Simulation summary

Zn3Fe5 (Cmmm) by r2SCAN meta-GGA => calculated band-gap energy 0.00 eV
In3YBr6 (P21/c) by HSE06 hybrid DFT => calculated band-gap energy 3.39 eV
Zn2CuLa3 (P4/mmm) by r2SCAN meta-GGA => absolute value of eQV_zz/h at the zinc nucleus 0.971 MHz, frequency of the uppermost Zn NQR line 0.291 MHz
SnTlSbO6 (P42nm) by r2SCAN shifted to the HSE06 gap => calculated energy difference ΔE (absorption onset minus band gap) 0.82 eV, photon energy at which the direct absorption coefficient reaches 10 μm⁻¹ 3.73 eV, direct optical absorption coefficient α at λ = 589 nm 0.038 per μm, photovoltaic efficiency limit of a 0.5 μm film from direct optical transitions 8.3 %
Rb3Ac3PuS8 (R-3m) by r2SCAN+rVV10 => in-plane electron effective mass m*_ab 13 m0
Ca2Au5Zn5 (Pmmm) by r2SCAN meta-GGA (remark: metallic, and in good metals electrons carry most of the heat) => Pugh's ratio B/G 2.84, longitudinal sound velocity 3.65 km s⁻¹, S-wave velocity V_S 1.78 km s⁻¹, average elastic wave velocity v_m 2.00 km s⁻¹, θ_D 225 K, glass limit of κ_lat 0.57 W/(m K)
PtIrLaP2 (P4/nmm) by r2SCAN meta-GGA => formation energy from the elements -1.17 eV atom⁻¹
LiKSi2O5 (P21) by r2SCAN meta-GGA => hole effective mass at 18° from the normal to the ab plane 13 m0, hole effective mass along b 14 m0
CuPd3Hf2 (P4mm) by r2SCAN meta-GGA => bulk modulus B_0 168 GPa
Au6Nb2Hf (R-3m) by r2SCAN meta-GGA => volume-normalised absorption cross-section of a small spherical particle in water over 400–700 nm 12 μm²/μm³, volume-normalised absorption cross-section of a small spherical particle in water over 700–1350 nm 2.9 μm²/μm³
SnGaInCa (Pmmm) by r2SCAN meta-GGA => Fermi-level density of states 0.40 per eV per atom
RbCsS2 (Pnma) by r2SCAN+rVV10 => density of states effective mass for electrons 1.5 m0, effective density of states for electrons at T = 300 K 4.8e+19 cm^-3, splitting between the lowest and second-lowest conduction bands 0.00 eV, hole eff. mass 3.2 m0, hole DOS mass m_dh 4.9 m0, VB effective density of states at 300 K 2.8e+20 cm^-3
BaSiF6 (Fm-3m) by r2SCAN with spin–orbit coupling => valence-band Δ_SO 0.033 eV, valence-band spin splitting Δ_v 0.00 meV, valence-band linear Rashba/Dresselhaus spin-splitting coefficient 0.00 eV Å, SOC-induced conduction-band spin splitting 0.00 meV, k-linear conduction-band spin-splitting coefficient 0.00 eV Å
C13H8BrNOS (P21) by r2SCAN+rVV10 => absolute value of eQV_zz/h at the nitrogen nucleus 3.54 MHz, frequency of the uppermost N NQR line 3.12 MHz, sulfur electric field gradient (V_zz) -19.5 ×10²¹ V/m², η of the EFG at S 0.18, absolute value of eQV_zz/h at the sulfur nucleus 32.7 MHz, frequency of the uppermost S NQR line 16.4 MHz
BiAc2Tl3S6 (C2/m) by r2SCAN+rVV10 => nearest-neighbour Bi–S distance 2.85 Å, nearest-neighbour Ac–S distance 2.97 Å, nearest-neighbour Tl–S distance 3.21 Å
CdRbAsCl6 (P312) by r2SCAN+rVV10 => nearest-neighbour As–Cl distance 2.51 Å, nearest-neighbour Cd–Cl distance 2.62 Å, nearest-neighbour Rb–Cl distance 3.23 Å
C22H22CoN8O6S2 (P-1) by r2SCAN+rVV10 => elastic constant C24 3.0 GPa, elastic constant C25 -2.6 GPa, elastic constant C26 4.0 GPa, elastic constant C34 -1.6 GPa, elastic constant C35 1.8 GPa, elastic constant C36 -0.2 GPa
AlCuPdZr (P63mc) by r2SCAN meta-GGA => bulk modulus B_0 145 GPa
AlY4Se2 (Cmcm) by r2SCAN+rVV10 => aluminum electric field gradient (V_zz) -0.84 ×10²¹ V/m², η of the EFG at Al 0.56, absolute value of eQV_zz/h at the aluminum nucleus 2.98 MHz, frequency of the uppermost Al NQR line 0.846 MHz, selenium electric field gradient (V_zz) -2.30 ×10²¹ V/m², η of the EFG at Se 0.24
Pd12Y2Si7 (P-3) by r2SCAN meta-GGA => nearest-neighbour Pd–Si distance 2.42 Å, nearest-neighbour Y–Si distance 3.06 Å
WRhIr2 (Amm2) by r2SCAN meta-GGA => W 5d PDOS at E_F (states/eV/W atom) 0.50, Rh 4d PDOS at E_F (states/eV/Rh atom) 0.69, Ir 5d PDOS at E_F (states/eV/Ir atom) 0.52
K2PbO6H6 (R-3) by r2SCAN meta-GGA => elastic constant C11 54.5 GPa, elastic constant C12 21.8 GPa, elastic constant C13 32.8 GPa, elastic constant C33 57.1 GPa, elastic constant C44 22.5 GPa, elastic constant C14 8.4 GPa
NiCdF6 (R-3) by r2SCAN+U shifted to the HSE06 gap => refractive index in the long-wavelength limit 1.81, high-frequency dielectric constant 3.29, RI at 589 nm 1.88, long-wavelength refractive-index anisotropy 0.022, Δn(589 nm) 0.028, ν_d 15
Zn4MgS5 (P3m1) by r2SCAN meta-GGA => density of states effective mass for electrons 0.21 m0, effective density of states for electrons at T = 300 K 2.5e+18 cm^-3, splitting between the lowest and second-lowest conduction bands 0.17 eV, hole eff. mass 1.4 m0, hole DOS mass m_dh 1.8 m0, VB effective density of states at 300 K 6.2e+19 cm^-3
ZrCu2Se2S (C2/m) by r2SCAN meta-GGA => mean Bader charge on copper atoms 0.39 e, mean Bader charge on zirconium atoms 1.96 e, mean Bader charge on selenium atoms -0.94 e, mean Bader charge on sulfur atoms -0.87 e
MgAsS2Br (C2/m) by r2SCAN+rVV10 => hole mass m_h at 2 degrees from [101] 0.93 m0, hole effective mass along b 1.8 m0, hole mass m_h at 13 degrees from [10−1] 7.1 m0
RhMg2GeSi (C2/m) by r2SCAN meta-GGA => rhodium electric field gradient (V_zz) -6.89 ×10²¹ V/m², η of the EFG at Rh 0.27, germanium electric field gradient (V_zz) -5.17 ×10²¹ V/m², η of the EFG at Ge 0.61, absolute value of eQV_zz/h at the germanium nucleus 24.5 MHz, frequency of the uppermost Ge NQR line 3.95 MHz
Pd5Ba2Si4 (Fmmm) by r2SCAN meta-GGA => average Bader volume per Ba atom 26.1 Å3, average Bader volume per Pd atom 21.3 Å3, average Bader volume per Si atom 16.2 Å3
CaNiVO9P2 (Pnma) by r2SCAN+U => density of states effective mass for electrons 12 m0, effective density of states for electrons at T = 300 K 1.1e+21 cm^-3, gap to the next-higher conduction band in the same spin channel 0.00 eV, hole eff. mass 30 m0, hole DOS mass m_dh 13 m0, VB effective density of states at 300 K 1.1e+21 cm^-3
Co2FeGe4 (C2/m) by r2SCAN meta-GGA => elastic constant C44 80.4 GPa, elastic constant C55 85.9 GPa, elastic constant C66 96.7 GPa, elastic constant C15 -33.5 GPa, elastic constant C25 -5.1 GPa, elastic constant C35 33.8 GPa
OsLuB2 (Pnma) by r2SCAN meta-GGA => lightness in the CIE L*a*b* color space 75, CIELAB red-green coordinate a* 2, colour coordinate b* 2, CIELAB chroma C* 3
Ga2In2Au4Sr3 (P-3m1) by r2SCAN meta-GGA => N(E_F) with SOC 0.54 per eV per atom